First-principles data

Compound	System	Method	Remark	Magnitude of the vacuum potential step across the slab [eV]
vacuum-separated ZrO$_2$ (101) slab containing 5 cation planes and constructed from the tetragonal structure (space group P42/nmc)	indexed on a 3.6 × 3.6 × 5.2 Å cell, with 6 H2O taken up on each face per 45 Å² cell	r2SCAN on r2SCAN+rVV10 geometries	not checked against measurements; some molecules are loosely bound and turn easily; sensitive to the arrangement of H	0.02